formula	symmetry	experiment	method	result
Ti2Sn	P63/mmc	-	r2SCAN+rVV10	density 6.59 g/cm³; energy above competing phases 13 meV/atom; cohesive energy 4.84 eV/atom; states at Fermi level 0.28 per eV per atom
LiZr2N3	Cmcm	-	HSE06	theoretical least direct gap 1.36 eV
PbAl2Te4	I422	-	r2SCAN+rVV10	density 5.72 g/cm³; energy above competing phases 33 meV/atom; cohesive energy 3.44 eV/atom
MnTe	P63/mmc	MnTe (NiAs type, P63/mmc): formation enthalpy = -111.3 kJ/mol, or -0.5768 eV/atom	r2SCAN+rVV10	formation energy -0.5 eV per atom